First-principles data

[mBEEF] TiTaN (space group P3m1, No. 156): density of states within about 0.4 eV of the Fermi energy = 0.271 states/eV per atom
[r2SCAN+SOC] Ti6PtTe2 (space group P-62m, No. 189), neutral Te vacancy defect (Vac_Te), cell size N_atoms = 27: density of states within about 0.4 eV of the Fermi energy = 0.977 states/eV per atom
[GGA-PBEsol] Ir5Al6 (space group C2/m, No. 12), substitutional Zn on the Al site (Zn_Al) (12-fold site), 1 out of 18: density of states within about 0.4 eV of the Fermi energy = 0.254 states/eV per atom
[HSE12s] Sr2TiGaO6 (space group Fm-3m, No. 225), neutral O vacancy defect (Vac_O), cell size N_atoms = 30 (remark: doubtful: the average over energy may be far from the value at the Fermi level itself, and can even change the other way): density of states within about 0.4 eV of the Fermi energy = 0.281 states/eV per atom
[HSE06 hybrid DFT] ZrTi3Pd12 (space group P4/mmm, No. 123), neutral Pd vacancy defect (Vac_Pd) (site 4 of 5), cell size N_atoms = 32 (remark: doubtful: the average over energy may be far from the value at the Fermi level itself, and can even change the other way): density of states within about 0.4 eV of the Fermi energy = 0.518 states/eV per atom
[r2SCAN meta-GGA] Ta3NbCo12 (space group P-6m2), neutral Ta-on-Co antisite (next to 8 Co, 1 Nb and 3 Ta), 48-atom cell: density of states within about 0.4 eV of the Fermi energy = 0.844 states/eV per atom
[GGA-PBEsol] CeScSb (space group I4/mmm, No. 139): density of states within about 0.4 eV of the Fermi energy = 3.547 states/eV per atom, spin polarization near EF = 54.37 %, maximum local spin moment = 0.918 μB
[optB88-vdW] HfZr2SSe3Te2 (space group Cm, No. 8): density of states within about 0.4 eV of the Fermi energy = 0.171 states/eV per atom
[HSE06 hybrid DFT] orthorhombic PtSi (space group Pnma, No. 62): density of states within about 0.4 eV of the Fermi energy = 0.187 states/eV per atom
[r2SCAN meta-GGA] NiAg8 (space group I4/mmm, No. 139), neutral O interstitial defect (O_i), cell size N_atoms = 27: density of states within about 0.4 eV of the Fermi energy = 0.351 states/eV per atom, spin polarization near EF = -2.47 %, total magnetization of the cell = 0.817 μB, maximum local spin moment = 0.759 μB
[DFT-LDA] ZrSnS2Te2 (space group P3m1, No. 156): density of states within about 0.4 eV of the Fermi energy = 0.383 states/eV per atom
[r2SCAN+SOC] Zr2Co (space group I4/mcm), Ti substituting for Zr, 1 in 16: density of states within about 0.4 eV of the Fermi energy = 1.043 states/eV per atom
[AM05] GaSn15Si12Ge20 (space group P1): density of states within about 0.4 eV of the Fermi energy = 0.110 states/eV per atom
[r2SCAN+SOC] TaCuGa2 (space group P4/mmm, No. 123), substitutional Nb on the Ta site (Nb_Ta), 1 out of 8: density of states within about 0.4 eV of the Fermi energy = 0.208 states/eV per atom
[r2SCAN+SOC] K2HfNbO6 (space group Fm-3m, No. 225): density of states within about 0.4 eV of the Fermi energy = 0.483 states/eV per atom
[HSE12s] L12-ordered Fe3Pt (remark: doubtful: the run may have ended in a false, metastable or unconverged electronic or spin state): density of states within about 0.4 eV of the Fermi energy = 0.621 states/eV per atom, spin polarization near EF = -71.61 %
[r2SCAN meta-GGA] PtInF6 (space group P-1, No. 2), neutral Pt vacancy defect (Vac_Pt), cell size N_atoms = 32: density of states within about 0.4 eV of the Fermi energy = 0.000 states/eV per atom
[BEEF-vdW] LuPdSn (space group P31m, No. 157), substitutional Y on the Lu site (Y_Lu), 1 out of 9: density of states within about 0.4 eV of the Fermi energy = 0.427 states/eV per atom
[TM] HfTi4NbN6 (space group P4mm, No. 99): density of states within about 0.4 eV of the Fermi energy = 0.409 states/eV per atom
[r2SCAN meta-GGA] Sc3Ti2TaN6 (space group C2/m, No. 12), substitutional vanadium on the Ti site, 1 out of 6: density of states within about 0.4 eV of the Fermi energy = 0.307 states/eV per atom, spin polarization near EF = 2.26 %, total magnetization of the cell = 1.839 μB
[r2SCAN meta-GGA] Sc2PdZn5 (space group P21/m, No. 11): density of states within about 0.4 eV of the Fermi energy = 0.431 states/eV per atom
[HSE06 hybrid DFT] Ti3Sn (space group I4/mmm, No. 139), substitutional Nb on the Ti site (Nb_Ti) (site 1 of 2), 1 out of 27: density of states within about 0.4 eV of the Fermi energy = 0.750 states/eV per atom
[GGA-PBEsol] BaLaO (space group P4/nmm), C substituting for O, 1 in 8 (remark: doubtful: it relaxed to a cell whose proportions differ from the given one's by over 8%): density of states within about 0.4 eV of the Fermi energy = 1.127 states/eV per atom
[DFT-LDA] Mg2Rh6C (space group Fm-3m, No. 225), substitutional P on the C site (P_C), 1 out of 4: density of states within about 0.4 eV of the Fermi energy = 0.809 states/eV per atom